DFT results

* Pb3ZnSe2Te2 (No. 166): AM05 (remark: doubtful: it includes the strain energy of another functional's geometry) formation enthalpy -0.3 eV per atom